hydroxylated monoclinic HfO2(-111), with 2.3 terminal OH and 2.3 bridging OH per nm², surface Hf atom (bonded to 6 O, and to O of the adsorbate; 1.8 Å below the adsorbate-free surface's top heavy atom; one of 3 alike) beside intact adsorbed Ti(OMe)4, coverage 0.76 per nm² by PBEsol ΔSCF on r²SCAN+rVV10 geometries (remark: its lab check passed, but had no case like this; its calibration, in a metal, may not carry over; a bond of the surface opens; less sure for a transition metal in a compound) => EB(Hf 4f7/2) (adsorbate-free surface E_vac = 0, calibrated to one experimental line) 21.14 eV